DFT results

| Formula | Symmetry | Method | Density of states within about 0.2 eV of the Fermi energy [states/eV per atom] |
|---|---|---|---|
| Nb4V | No. 87 | TM | 1.593 |